regular-density glassy SiO2 (structure created by bond switching), one N2 molecule, at one cell's bottleneck, in a ring of 8 Si and 8 O atoms, centred 2.03 Å from the nearest atom of the undisturbed glass, closest contact N to O 2.52 Å; r2SCAN+rVV10 (remark: the glass is a bond-switching model; the top is approximate, as no saddle converged); length of the hop over the barrier 6.2 Å; largest net move of an atom of the glass in the hop over the barrier 0.0 Å; barrier of that single hop from its shallower side (at coarser settings) 1.26 eV; barrier of that single hop from its deeper side (at coarser settings) 1.27 eV
hydrogenated amorphous carbon (a-C:H) with 36% H (modelled as C96H54), one HCl molecule, at one cell's bottleneck, in a ring of 17 C atoms, centred 1.51 Å from the nearest atom of the undisturbed glass, closest contact H to C 1.92 Å; r2SCAN+rVV10 (remark: the glass is a bond-switching model; for the intact gas, which may also react with the glass); length of the hop over the barrier 5.0 Å; largest net move of an atom of the glass in the hop over the barrier 1.1 Å; barrier of that single hop from its shallower side (at coarser settings) 1.39 eV; barrier of that single hop from its deeper side (at coarser settings) 2.10 eV
amorphous organosilicate dielectric (SiCOH) containing one -CH3 group per silicon atom (simulated as Si22C22O33H66), one HCl molecule, at one cell's bottleneck, centred 1.96 Å from the nearest atom of the undisturbed glass, closest contact H to O 1.68 Å; r2SCAN+rVV10 (remark: the glass is a bond-switching model; one of the path's saddles is unconfirmed, so the barrier may be too low; a lower path may be missing); length of the hop over the barrier 1.8 Å; largest net move of an atom of the glass in the hop over the barrier 2.4 Å; barrier of that single hop from its shallower side (at coarser settings) 0.05 eV; barrier of that single hop from its deeper side (at coarser settings) 0.16 eV
amorphous Zr2Al2O7, one He atom, at one cell's bottleneck, in a ring of 2 Al, 2 Zr and 4 O atoms, centred 1.34 Å from the nearest atom of the undisturbed glass, closest contact He to Al 1.83 Å; r2SCAN+rVV10 (remark: a learned potential made the glass; bonds of the glass change); length of the hop over the barrier 4.2 Å; largest net move of an atom of the glass in the hop over the barrier 0.1 Å; barrier of that single hop from its shallower side (at coarser settings) 1.35 eV; barrier of that single hop from its deeper side (at coarser settings) 1.43 eV
fluorosilicate glass (SiOF) with 7% F (modelled as Si36F8O68), one Ar atom, at one cell's bottleneck, in a ring of 7 Si and 7 O atoms, centred 2.01 Å from the nearest atom of the undisturbed glass, closest contact Ar to O 2.72 Å; r2SCAN+rVV10 (remark: the glass is a bond-switching model); length of the hop over the barrier 5.3 Å; largest net move of an atom of the glass in the hop over the barrier 0.4 Å; barrier of that single hop from its shallower side (at coarser settings) 0.38 eV; barrier of that single hop from its deeper side (at coarser settings) 1.07 eV
non-crystalline sp² BN, one Ne atom, at one cell's bottleneck, in a ring of 6 B and 6 N atoms, centred 1.88 Å from the nearest atom of the undisturbed glass, closest contact Ne to B 2.17 Å; r2SCAN+rVV10 (remark: the glass is a bond-switching model); length of the hop over the barrier 4.7 Å; largest net move of an atom of the glass in the hop over the barrier 0.3 Å; barrier of that single hop from its shallower side (at coarser settings) 1.43 eV; barrier of that single hop from its deeper side (at coarser settings) 2.77 eV
glassy HfSiO4, one H2O molecule, at one cell's bottleneck, in a ring of 2 Hf, 5 Si and 7 O atoms, centred 1.46 Å from the nearest atom of the undisturbed glass, closest contact H to O 1.60 Å; r2SCAN+rVV10 (remark: a learned potential made the glass; for the intact gas, which may also react with the glass; a lower path may be missing); length of the hop over the barrier 4.5 Å; largest net move of an atom of the glass in the hop over the barrier 0.5 Å; barrier of that single hop from its shallower side (at coarser settings) 0.82 eV; barrier of that single hop from its deeper side (at coarser settings) 1.15 eV
amorphous Al2SiO5, one Ar atom, at one cell's bottleneck, in a ring of 5 Al and 5 O atoms, centred 1.04 Å from the nearest atom of the undisturbed glass, closest contact Ar to O 2.46 Å; r2SCAN+rVV10 (remark: a learned potential made the glass; bonds of the glass change); length of the hop over the barrier 6.3 Å; largest net move of an atom of the glass in the hop over the barrier 0.5 Å; barrier of that single hop from its shallower side (at coarser settings) 1.56 eV; barrier of that single hop from its deeper side (at coarser settings) 2.14 eV
a-SiCN:H (21 at.% H, Si46N32C26H28), one N2 molecule, at one cell's bottleneck, in a ring of 9 Si, 4 C and 5 N atoms, centred 1.38 Å from the nearest atom of the undisturbed glass, closest contact N to H 1.92 Å; r2SCAN+rVV10 (remark: the glass is a bond-switching model; for the intact gas, which may also react with the glass); length of the hop over the barrier 6.2 Å; largest net move of an atom of the glass in the hop over the barrier 0.4 Å; barrier of that single hop from its shallower side (at coarser settings) 1.59 eV; barrier of that single hop from its deeper side (at coarser settings) 2.24 eV
glassy AlN, one Ar atom, at one cell's bottleneck, in a ring of 5 Al and 5 N atoms, centred 1.44 Å from the nearest atom of the undisturbed glass, closest contact Ar to Al 2.21 Å; r2SCAN+rVV10 (remark: a learned potential made the glass; bonds of the glass change; a lower path may be missing); length of the hop over the barrier 4.5 Å; largest net move of an atom of the glass in the hop over the barrier 2.6 Å; barrier of that single hop from its shallower side (at coarser settings) 2.39 eV; barrier of that single hop from its deeper side (at coarser settings) 2.90 eV
Si28B24N54C8H10 model of amorphous SiBCN with 8 at.% hydrogen, one Ar atom, at one cell's bottleneck, in a ring of 5 Si, 4 B, 1 C and 8 N atoms, centred 1.71 Å from the nearest atom of the undisturbed glass, closest contact Ar to H 1.91 Å; r2SCAN+rVV10 (remark: the glass is a bond-switching model); length of the hop over the barrier 3.7 Å; largest net move of an atom of the glass in the hop over the barrier 0.8 Å; barrier of that single hop from its shallower side (at coarser settings) 0.05 eV; barrier of that single hop from its deeper side (at coarser settings) 0.95 eV
organosilicate glass (SiCOH) with 25% of its bridges as Si-CH2-Si (Si32C16O48H32 model), one CH4 molecule, at one cell's bottleneck, in a ring of 8 Si, 3 C and 5 O atoms, centred 1.76 Å from the nearest atom of the undisturbed glass, closest contact H to H 1.90 Å; r2SCAN+rVV10 (remark: the glass is a bond-switching model); length of the hop over the barrier 4.0 Å; largest net move of an atom of the glass in the hop over the barrier 1.9 Å; barrier of that single hop from its shallower side (at coarser settings) 0.05 eV; barrier of that single hop from its deeper side (at coarser settings) 1.02 eV
amorphous SiOCN with 11% H (modelled as Si40O40N18C10H14), one HF molecule, at one cell's bottleneck, in a ring of 7 Si, 2 N and 5 O atoms, centred 1.57 Å from the nearest atom of the undisturbed glass, closest contact H to O 1.43 Å; r2SCAN+rVV10 (remark: the glass is a bond-switching model; for the intact gas, which may also react with the glass); length of the hop over the barrier 4.7 Å; largest net move of an atom of the glass in the hop over the barrier 0.3 Å; barrier of that single hop from its shallower side (at coarser settings) 1.28 eV; barrier of that single hop from its deeper side (at coarser settings) 1.31 eV
amorphous hydrogenated silicon with 10 at.% hydrogen content (simulated as H12Si108), one H2 molecule, at one cell's bottleneck, in a ring of 8 Si atoms, centred 1.19 Å from the nearest atom of the undisturbed glass, closest contact H to H 1.62 Å; r2SCAN+rVV10 (remark: a learned potential made the glass; for the intact gas, which may also react with the glass); length of the hop over the barrier 7.2 Å; largest net move of an atom of the glass in the hop over the barrier 0.1 Å; barrier of that single hop from its shallower side (at coarser settings) 0.30 eV; barrier of that single hop from its deeper side (at coarser settings) 1.63 eV
BPSG oxide with atomic ratios B/Si = 3/14 and P/Si = 2/14 (simulation cell Si28B6P4O75), one N2 molecule, at one cell's bottleneck, in a ring of 4 Si, 1 B, 2 P and 7 O atoms, centred 1.9 Å from the nearest atom of the undisturbed glass, closest contact N to O 2.45 Å; r2SCAN+rVV10 (remark: the glass is a bond-switching model); length of the hop over the barrier 5.3 Å; largest net move of an atom of the glass in the hop over the barrier 0.6 Å; barrier of that single hop from its shallower side (at coarser settings) 0.73 eV; barrier of that single hop from its deeper side (at coarser settings) 1.15 eV
low-k organosilicate glass (SiCOH) with a 1:3 CH3:Si ratio (Si30C10O55H30 supercell), one HF molecule, at one cell's bottleneck, centred 2.55 Å from the nearest atom of the undisturbed glass, closest contact H to O 2.01 Å; r2SCAN+rVV10 (remark: the glass is a bond-switching model; a lower path may be missing); length of the hop over the barrier 1.1 Å; largest net move of an atom of the glass in the hop over the barrier 0.1 Å; barrier of that single hop from its shallower side (at coarser settings) 0.05 eV; barrier of that single hop from its deeper side (at coarser settings) 0.24 eV
glassy TiO2, one H2 molecule, at one cell's bottleneck, in a ring of 4 Ti and 4 O atoms, centred 1.83 Å from the nearest atom of the undisturbed glass, closest contact H to O 1.91 Å; r2SCAN+rVV10 (remark: a learned potential made the glass; for the intact gas, which may also react with the glass); length of the hop over the barrier 4.8 Å; largest net move of an atom of the glass in the hop over the barrier 0.6 Å; barrier of that single hop from its shallower side (at coarser settings) 0.78 eV; barrier of that single hop from its deeper side (at coarser settings) 1.03 eV
a-SiC:H with 42 at.% H (modeled as Si40C44H60), one He atom, at one cell's bottleneck, in a ring of 14 Si and 14 C atoms, centred 1.23 Å from the nearest atom of the undisturbed glass, closest contact He to H 1.78 Å; r2SCAN+rVV10 (remark: the glass is a bond-switching model); length of the hop over the barrier 3.6 Å; largest net move of an atom of the glass in the hop over the barrier 0.2 Å; barrier of that single hop from its shallower side (at coarser settings) 0.15 eV; barrier of that single hop from its deeper side (at coarser settings) 0.62 eV
glassy GeS2, one H2 molecule, at one cell's bottleneck, in a ring of 9 Ge and 9 S atoms, centred 2.64 Å from the nearest atom of the undisturbed glass, closest contact H to S 2.81 Å; r2SCAN+rVV10 (remark: a learned potential made the glass; one of the path's saddles is unconfirmed, so the barrier may be too low); length of the hop over the barrier 3.1 Å; largest net move of an atom of the glass in the hop over the barrier 0.2 Å; barrier of that single hop from its shallower side (at coarser settings) 0.07 eV; barrier of that single hop from its deeper side (at coarser settings) 0.19 eV
glassy Ta2O5, one He atom, at one cell's bottleneck, in a ring of 6 Ta and 6 O atoms, centred 1.83 Å from the nearest atom of the undisturbed glass, closest contact He to O 2.04 Å; r2SCAN+rVV10 (remark: a learned potential made the glass); length of the hop over the barrier 7.5 Å; largest net move of an atom of the glass in the hop over the barrier 0.1 Å; barrier of that single hop from its shallower side (at coarser settings) 0.88 eV; barrier of that single hop from its deeper side (at coarser settings) 1.04 eV
amorphous ZrSiO4, one He atom, at one cell's bottleneck, in a ring of 5 Zr, 4 Si and 9 O atoms, centred 2.05 Å from the nearest atom of the undisturbed glass, closest contact He to O 2.22 Å; r2SCAN+rVV10 (remark: a learned potential made the glass); length of the hop over the barrier 5.1 Å; largest net move of an atom of the glass in the hop over the barrier 0.1 Å; barrier of that single hop from its shallower side (at coarser settings) 0.38 eV; barrier of that single hop from its deeper side (at coarser settings) 0.44 eV
OSG network (SiCOH) of composition Si27C18O45H54 with 1.5 silicon atoms per CH3 group, one Cl2 molecule, at one cell's bottleneck, centred 1.57 Å from the nearest atom of the undisturbed glass, closest contact Cl to H 2.40 Å; r2SCAN+rVV10 (remark: the glass is a bond-switching model; for the intact gas, which may also react with the glass); length of the hop over the barrier 3.7 Å; largest net move of an atom of the glass in the hop over the barrier 1.7 Å; barrier of that single hop from its shallower side (at coarser settings) 0.08 eV; barrier of that single hop from its deeper side (at coarser settings) 0.58 eV
glassy Nb2O5, one H2 molecule, at one cell's bottleneck, in a ring of 5 Nb and 5 O atoms, centred 2.12 Å from the nearest atom of the undisturbed glass, closest contact H to O 2.22 Å; r2SCAN+rVV10 (remark: a learned potential made the glass); length of the hop over the barrier 7.4 Å; largest net move of an atom of the glass in the hop over the barrier 0.1 Å; barrier of that single hop from its shallower side (at coarser settings) 0.51 eV; barrier of that single hop from its deeper side (at coarser settings) 0.61 eV
amorphous phosphosilicate with a 1:8 phosphorus-to-silicon atom ratio (represented by Si32P4O74), one NH3 molecule, at one cell's bottleneck, in a ring of 7 Si and 7 O atoms, centred 2.44 Å from the nearest atom of the undisturbed glass, closest contact H to O 2.03 Å; r2SCAN+rVV10 (remark: the glass is a bond-switching model); length of the hop over the barrier 3.2 Å; largest net move of an atom of the glass in the hop over the barrier 0.4 Å; barrier of that single hop from its shallower side (at coarser settings) 0.22 eV; barrier of that single hop from its deeper side (at coarser settings) 0.91 eV
amorphous Al3O3N, one Ar atom, at one cell's bottleneck, in a ring of 5 Al, 1 N and 4 O atoms, centred 1.76 Å from the nearest atom of the undisturbed glass, closest contact Ar to O 2.42 Å; r2SCAN+rVV10 (remark: a learned potential made the glass; bonds of the glass change); length of the hop over the barrier 5.1 Å; largest net move of an atom of the glass in the hop over the barrier 1.1 Å; barrier of that single hop from its shallower side (at coarser settings) 1.24 eV; barrier of that single hop from its deeper side (at coarser settings) 2.14 eV
glassy HfO2, one Ne atom, at one cell's bottleneck, centred 1.56 Å from the nearest atom of the undisturbed glass, closest contact Ne to O 2.21 Å; r2SCAN+rVV10 (remark: a learned potential made the glass; bonds of the glass change; the gas only turns or shifts at the saddle); length of the hop over the barrier 0.1 Å; largest net move of an atom of the glass in the hop over the barrier 0.9 Å; barrier of that single hop from its shallower side (at coarser settings) 0.00 eV; barrier of that single hop from its deeper side (at coarser settings) 0.43 eV
H-free a-SiO_xC_y with 9 at.% C (cell composition Si42C10O64), one He atom, at one cell's bottleneck, in a ring of 6 Si, 1 C and 5 O atoms, centred 1.78 Å from the nearest atom of the undisturbed glass, closest contact He to O 2.16 Å; r2SCAN+rVV10 (remark: the glass is a bond-switching model); length of the hop over the barrier 7.9 Å; largest net move of an atom of the glass in the hop over the barrier 0.0 Å; barrier of that single hop from its shallower side (at coarser settings) 0.71 eV; barrier of that single hop from its deeper side (at coarser settings) 0.71 eV
hydrogenated amorphous silicon carbonitride (SiCN:H) with 39% H (modelled as Si36N22C28H54), one NO molecule, at one cell's bottleneck, centred 2.06 Å from the nearest atom of the undisturbed glass, closest contact N to H 2.21 Å; r2SCAN+rVV10 (remark: the glass is a bond-switching model; the search can miss sites where the gas takes an electron or reacts; the barrier is only a lower bound for its path; the top is approximate, as no saddle converged); length of the hop over the barrier 2.6 Å; largest net move of an atom of the glass in the hop over the barrier 0.7 Å; barrier of that single hop from its shallower side (at coarser settings) 0.01 eV; barrier of that single hop from its deeper side (at coarser settings) 0.25 eV
borosilicate glass (Si30B8O72 model, Si:B = 15:4), one H2 molecule, at one cell's bottleneck, in a ring of 8 Si and 8 O atoms, centred 2.09 Å from the nearest atom of the undisturbed glass, closest contact H to O 2.41 Å; r2SCAN+rVV10 (remark: the glass is a bond-switching model); length of the hop over the barrier 6.3 Å; largest net move of an atom of the glass in the hop over the barrier 0.2 Å; barrier of that single hop from its shallower side (at coarser settings) 0.31 eV; barrier of that single hop from its deeper side (at coarser settings) 0.40 eV